Simulation summary

IrSb3 (space group Im-3) by DFT-r2SCAN => longitudinal sound velocity 4.69 km/s [expt.: longitudinal speed of sound 4675 m/s (skutterudite, 298 K, ultrasonic)]